[ωB97M-V/C-PCM//B3LYP-D4] formation of GeF(GeH3)2(OGeH3) and GeH4 from HF and Ge(GeH3)3(OGeH3) in aqueous solution, undissociated solutes at 1 mol L⁻¹ in pure water, no explicit solvent molecules (remark: checked against only a few measurements): change in Gibbs energy on reaction at 25 °C = -44.9 kJ/mol
[DD-r2SCAN] alpha-Al2O3 (R-3c), Ga on Al's site next to a vacancy of O, net spin 1 μB at charge -1 and 0 μB at charge -2: total mass-weighted distortion ΔQ (-1/-2) = 3.54 amu^½ Å, largest atom displacement on changing charge state, -1/-2 = 0.37 Å
[rev-vdW-DF2//r2SCAN+rVV10] chlorine-passivated Si(100)-2×1 surface with one chlorine atom on each dimer atom, etch step (*Ge)(*Si)SiCl2 + Cl(g) → (*Ge)SiCl3 + *Si• (Cl• breaking the Si-Si back bond; once the site has reacted with 1 Cl2; Ge in place of one of the site's Si neighbours), simulation box with 1.18 nm² in-plane area (remark: not checked against measurements; includes the strain of a crowded layer; without the halogen atom's spin-orbit coupling): relative energy of the product at the best site found (separated reactants as zero) = -2.42 eV
[binary-encounter-Bethe (BEB) theory on G0W0 levels//ωB97X-D3(BJ)] gaseous GeF3Br, name: bromotrifluorogermane (remark: not checked against measurements): Maxwell-averaged electron ionisation rate coefficient ⟨σv⟩ at T_e = 2 eV = 7.1e-17 m³/s, Maxwell-averaged electron ionisation rate coefficient ⟨σv⟩ at T_e = 3 eV = 8.7e-16 m³/s, Maxwell-averaged electron ionisation rate coefficient ⟨σv⟩ at T_e = 5 eV = 7.7e-15 m³/s, Maxwell-averaged electron ionisation rate coefficient ⟨σv⟩ at T_e = 10 eV = 5e-14 m³/s
[PBEsol on HSE06 geometries] A-La2O3, Y–Y defect pair (YLa–YLa), charge -1, spin 1/2, about C1 symmetry, nucleus: La with 7 O at 2.35 to 2.89 Å, with the most spin (remark: the defect's images may have set the spin's place): spin-up minus spin-down electron count in the atom's Voronoi cell = 0.092 electrons
[HSE06 hybrid DFT] carbon on the oxygen site with added hydrogen near the interface of a-SiO2 on a-InGaZnO4, 2.5 Å from interface 2 on the amorphous InGaZnO4 side (remark: one site in one model; its depth differs with its charge; this method missed its lab check): isotropic 115In hyperfine splitting constant of the atom bearing the most spin density, in the 0 charge state = 6538.6 MHz
[ωB97M-V/SMD//B3LYP-D4] aqueous cleavage of the Si-C bond of SiH-CH2 at a corner of the cage Si4(CH2)6, whose other corners bear H (a cluster model of SiC) by acid hydrolysis with H3O⁺, explicit solvation by 3 extra waters, 1 molar etchant, dissociative channel (remark: this method missed its lab check; probably too high, as the hydronium must stay beside the bond): gas-phase electronic component of the free-energy barrier at 25 °C = 98.9 kJ/mol, continuum solvation correction ΔΔG_solv to the free-energy barrier at 25 °C = 14.9 kJ/mol, zero-point vibrational energy (ZPVE) contribution to the Gibbs energy of activation at 25 °C = 5.2 kJ/mol, thermal enthalpy contribution to the Gibbs free energy of activation at 25 °C = 3.8 kJ/mol, −TΔS‡ at 25 °C = 46.1 kJ/mol
[r2SCAN meta-GGA] amorphous In-Ga-Zn oxide (In:Ga:Zn = 2:1:2), O atom (neighbours Zn at 2.01 Å (which has 4 O), In at 2.10 Å (4 O), In at 2.23 Å (5 O), In at 2.28 Å (6 O)), defect-free, quenched sample 6 (remark: not checked against measurements; a learned potential made the glass): initial-state ΔBE(O 1s) vs. the O mean in the defect-free film = 0.43 eV